DFT results

* antiperovskite Cr3PtN: HSE06 volume 11 Å³ per atom
* ordered Mg0.25Cd0.5Hg0.25S [#38]: PET-OMat-S+D3(BJ) (machine-learned potential) lowest zone-center optical phonon frequency (negative if imaginary) 25.81 1/cm, orientation-averaged phonon thermal conductivity at 300 K 2.146 W/m·K, mean phonon thermal conductivity κph at 300 K, excluding phonon-isotope scattering 2.175 W/m·K
* BaMgIn3 [#119], (001) in-plane biaxial strain of -1%: r2SCAN+D3(BJ)-ATM+SOC volume 29 Å³ per atom
* SnPAsO6 [#149]: HISS (remark: without LO-TO splitting) highest phonon wavenumber at q = 0 (without LO–TO splitting) 851 1/cm
* NaTlS [#129]: vdW-DF2 (remark: doubtful: the cell is unstable against strain in DFT) second-order elastic constant C11 39.31 GPa, second-order elastic constant C12 12.51 GPa, second-order elastic constant C13 20.99 GPa, second-order elastic constant C33 41.19 GPa, second-order elastic constant C44 -6.27 GPa
* Sc2RuIn [#123], 1 GPa: r2SCAN (remark: doubtful; without LO-TO splitting) highest phonon wavenumber at q = 0 (without LO–TO splitting) 298 1/cm
* CaMgSn [#129]: r2SCAN (remark: without LO-TO splitting) highest phonon wavenumber at q = 0 (without LO–TO splitting) 266 1/cm
* W2Al [#140]: PET-OMat-S (machine-learned potential) highest zone-center phonon frequency of the computed cell 524.1 1/cm